Task: estimate the transition-state theory on PBEsol with r2SCAN+rVV10's prefactor result for a single In adatom at a close-packed step of Cu(100) (remark: the same calculation in r2SCAN+rVV10 missed its lab check on barriers; the prefactor is assumed, and may be tenfold off).
Answer: single-path rate of adatom descent at the step via atomic exchange at 25 °C 330 s⁻¹, single-path rate of adatom descent at the step via atomic exchange at 100 °C 31000 s⁻¹, single-path rate of adatom descent at the step via atomic exchange at 250 °C 5.4e+06 s⁻¹ and single-path rate of adatom descent at the step via atomic exchange at 400 °C 9.4e+07 s⁻¹

Q: What does transition-state theory on PBEsol give for the isolated Fe adatom on Rh(111) at an A step (square microfacet) (remark: the same calculation in r2SCAN+rVV10 missed its lab check on barriers; the prefactor is assumed, and may be tenfold off)?
A: The single-path rate of adatom descent at the step via atomic exchange at 25 °C is 16000 s⁻¹, the single-path rate of adatom descent at the step via atomic exchange at 100 °C is 730000 s⁻¹, the single-path rate of adatom descent at the step via atomic exchange at 250 °C is 5.7e+07 s⁻¹ and the single-path rate of adatom descent at the step via atomic exchange at 400 °C is 6.3e+08 s⁻¹.